Computed values

HfInS (space group P4/nmm) by HSEsol+SOC → density of states within about 0.2 eV of the Fermi energy 0.288 states/eV per atom
HfWO4 (space group Cmmm) by DFT-r2SCAN → density of states within about 0.2 eV of the Fermi energy 0.734 states/eV per atom
Ca3Si5 (space group P-62m) by mBEEF → density of states within about 0.2 eV of the Fermi energy 0.316 states/eV per atom
MoPt2Ag (space group P4/mmm) by optB88-vdW → density of states within about 0.2 eV of the Fermi energy 0.561 states/eV per atom, ⟨vF⟩ 5.501 10⁵ m/s
MgYLu2O (space group P4/mmm), on the lattice of MgYSc2O by MS-PBEl → density of states within about 0.2 eV of the Fermi energy 0.521 states/eV per atom
TiNb5 (space group Cmmm), under 5 GPa pressure by DFT-HSE06 → density of states within about 0.2 eV of the Fermi energy 1.077 states/eV per atom
MgScNi (space group I4mm) by r²SCAN+rVV10 → density of states within about 0.2 eV of the Fermi energy 0.575 states/eV per atom, ⟨vF⟩ 4.758 10⁵ m/s, directionally averaged bare plasma frequency 4.723 eV, basal-plane Drude plasma energy ħω_p 4.556 eV, bare c-axis plasma frequency ωp,c 5.039 eV, directionally averaged resistivity–mean free path product 12.53 10⁻¹⁶ Ω m²
Li2AgIn (space group F-43m) by DFT-HSE06 → density of states within about 0.2 eV of the Fermi energy 0.288 states/eV per atom, ⟨vF⟩ 11.71 10⁵ m/s
CuIn2 (space group I4/mcm), on the lattice of AuIn2 by optB86b-vdW → density of states within about 0.2 eV of the Fermi energy 0.410 states/eV per atom
ZrNb2WP4 (space group Pmm2), on the lattice of TaNb2WP4 by DFT-HSE06 → density of states within about 0.2 eV of the Fermi energy 0.222 states/eV per atom
ScZrCoZn (space group P4mm) by DFT-HSE06 → density of states within about 0.2 eV of the Fermi energy 0.444 states/eV per atom, near-EF spin polarization -8.86 %, G_VRH 64.33 GPa, Young's modulus E in the Hill approximation 158.0 GPa, elastic tensor component C11 164.2 GPa, elastic tensor component C12 62.81 GPa
Sc2Te (space group I4/mmm) by DFT (LDA) → density of states within about 0.2 eV of the Fermi energy 0.907 states/eV per atom
CsLiO2Cl (space group Cm) by SOGGA → density of states within about 0.2 eV of the Fermi energy 0.835 states/eV per atom
Ni7Ge (space group Fm-3m), (001) biaxial strain, ε = +2.4% by DFT-PBEsol → density of states within about 0.2 eV of the Fermi energy 1.327 states/eV per atom, near-EF spin polarization -62.20 %, largest local magnetic moment (spin contribution) 0.568 μB, E_strained − E_unstrained 8.210 meV atom⁻¹, direction-averaged in-plane stress σip (positive for tension) 4.775 GPa
Sc2NiAs (space group Amm2), (001) biaxial strain, ε = -3% by r²SCAN+rVV10 → density of states within about 0.2 eV of the Fermi energy 0.536 states/eV per atom, ⟨vF⟩ 3.107 10⁵ m/s
IrPd3In4 (space group P4/mmm) by r²SCAN+SOC → density of states within about 0.2 eV of the Fermi energy 0.289 states/eV per atom
CuPbF6 (space group R-3) by DFT (LDA) → density of states within about 0.2 eV of the Fermi energy 0.331 states/eV per atom, near-EF spin polarization -99.84 %, largest local magnetic moment (spin contribution) 0.703 μB
Ca2Pd3Au (space group R-3m) by DFT-HSE06 → density of states within about 0.2 eV of the Fermi energy 0.318 states/eV per atom, G_VRH 38.41 GPa, Young's modulus E in the Hill approximation 101.4 GPa, elastic tensor component C11 148.9 GPa, elastic tensor component C12 62.98 GPa, elastic tensor component C13 63.25 GPa
Hf3ZrCN3 (space group Pm-3m) by DFT-PBEsol → density of states within about 0.2 eV of the Fermi energy 0.275 states/eV per atom, G_VRH 179.8 GPa, Young's modulus E in the Hill approximation 442.4 GPa, elastic tensor component C11 585.6 GPa, elastic tensor component C12 117.3 GPa, elastic tensor component C44 150.5 GPa
Y2GaTe (space group R-3m) by WC → density of states within about 0.2 eV of the Fermi energy 0.411 states/eV per atom, ⟨vF⟩ 5.277 10⁵ m/s
rock-salt titanium mononitride, (111) biaxial strain, ε = -1% by DFT-r2SCAN → density of states within about 0.2 eV of the Fermi energy 0.400 states/eV per atom, ⟨vF⟩ 7.337 10⁵ m/s, E_strained − E_unstrained 3.487 meV atom⁻¹, direction-averaged in-plane stress σip (positive for tension) -6.137 GPa
TaB (space group Cmcm), +3% shear strain between [100] and [010] by DFT-PBEsol → density of states within about 0.2 eV of the Fermi energy 0.209 states/eV per atom, ⟨vF⟩ 6.604 10⁵ m/s, E_strained − E_unstrained 7.737 meV atom⁻¹, shearing stress 7.475 GPa
BaGa2Sn3 (space group P6/mmm) by TM (remark: doubtful) → density of states within about 0.2 eV of the Fermi energy 0.472 states/eV per atom
Nb4RuMo3 (space group P4/mmm) by r²SCAN+SOC → density of states within about 0.2 eV of the Fermi energy 0.585 states/eV per atom
LaYZn2In2 (space group P-3m1) by mBEEF → density of states within about 0.2 eV of the Fermi energy 0.557 states/eV per atom
CdPbSb2 (space group I-42d), on the lattice of CdSnSb2 by DFT (LDA) → density of states within about 0.2 eV of the Fermi energy 0.102 states/eV per atom
Cu7Si (space group Fm-3m), +1% uniaxial strain along [110], other dimensions held by DFT-HSE06 → density of states within about 0.2 eV of the Fermi energy 0.225 states/eV per atom, E_strained − E_unstrained 0.851 meV atom⁻¹, uniaxial tensile stress (negative in compression) 2.259 GPa
Ga4PAsSb2 (space group R3m), at 1.5 GPa by r²SCAN+rVV10 → density of states within about 0.2 eV of the Fermi energy 0.018 states/eV per atom
ScPt2Si2 (space group I4/mmm), in the ScNi2Si2 lattice by DFT (LDA) → density of states within about 0.2 eV of the Fermi energy 0.432 states/eV per atom
CuCo2Al3 (space group P4/mmm) by DFT-HSE06 → density of states within about 0.2 eV of the Fermi energy 0.256 states/eV per atom, G_VRH 106.8 GPa, Young's modulus E in the Hill approximation 263.5 GPa, elastic tensor component C11 311.4 GPa, elastic tensor component C12 104.9 GPa, elastic tensor component C13 117.5 GPa
Sr2Ga2Al (space group Immm) by HSE12s → density of states within about 0.2 eV of the Fermi energy 0.544 states/eV per atom
SrNiRuGe2 (space group I-4m2), +3% biaxial strain in the (001) plane, other dimensions held by DFT-PBEsol → density of states within about 0.2 eV of the Fermi energy 0.516 states/eV per atom, E_strained − E_unstrained 24.01 meV atom⁻¹, direction-averaged in-plane stress σip (positive for tension) 6.297 GPa